Computed values

* glassy HfAl2O5, one Kr atom, at rest in the lowest-energy site of one cell, centered 0.72 Å from the nearest atom of the pristine glass, shortest contact Kr–O 2.63 Å: r2SCAN+rVV10 (remark: a learned potential made the glass; bonds of the glass change; counted from a lower form of the glass) Bader charge of Kr 0.03 e, largest displacement of an atom of the glass 2.06 Å, strain energy of the glass 1.39 eV
* amorphous Ga2O3, one Kr atom, at one cell's bottleneck, in a ring of 6 Ga and 6 O atoms, centred 1.16 Å from the nearest atom of the undisturbed glass, closest contact Kr to O 2.64 Å, at the transition state: r2SCAN+rVV10 (remark: a learned potential made the glass; bonds of the glass change; a lower path may be missing) Bader charge of Kr 0.01 e, largest displacement of an atom of the glass 1.96 Å, strain energy of the glass 4.18 eV, strain energy that stays once the gas is removed 0.17 eV
* glassy Zr2Al2O7, one Kr atom, at the top of the barrier in one periodic cell's bottleneck, closest contact 2.47 Å between Kr of the gas and O of the glass, opening centred 0.98 Å from the nearest atom of the undisturbed structure: r2SCAN+rVV10 (remark: a learned potential made the glass; bonds of the glass change; what the saddle joins is unconfirmed; the barrier is only a lower bound for its path; a lower path may be missing) Bader charge of Kr 0.04 e, largest displacement of an atom of the glass 2.47 Å, strain energy of the glass 3.73 eV
* organosilicate glass (SiCOH) with one methyl group to each Si (modelled as Si22C22O33H66), one Kr atom, at one cell's lowest site, centred 2.14 Å from the nearest atom of the undisturbed glass, closest contact Kr to H 2.91 Å, at rest: r2SCAN+rVV10 (remark: the glass is a bond-switching model) Bader charge of Kr 0.01 e, largest displacement of an atom of the glass 1.98 Å, strain energy of the glass 0.05 eV
* glassy SnO2, one Kr atom, at rest in the lowest-energy site of one cell, centered 1.43 Å from the nearest atom of the pristine glass, shortest contact Kr–O 2.61 Å: r2SCAN+rVV10 (remark: a learned potential made the glass; bonds of the glass change) Bader charge of Kr 0.04 e, largest displacement of an atom of the glass 1.26 Å, strain energy of the glass 1.42 eV, strain energy that stays once the gas is removed 0.04 eV